Calculated properties

hybrid DFT (HSE06) predicts that tetragonal scheelite BiVO₄ [I4₁/a, No. 88] (-3% axial strain in the [001] direction) has a calculated bandgap of 3.32 eV.
PBEsol+D3(BJ) gives C₁₄H₈N₂ [P2₁, No. 4] (at p = 1.5 GPa) (remark: doubtful: this method may have relaxed the cell to another structure than the given one) a harmonic average of the effective mass of holes over crystal directions of 2.204 m_e.